Calculated properties

When Mo4Os4Ta3V5 [P-43m] is calculated with LDA (VWN) (remark: doubtful: it includes the strain energy of another functional's geometry), the formation energy referenced to the Fm-3m phases of Ta2MoOs and V2MoOs is 43.06 meV atom⁻¹.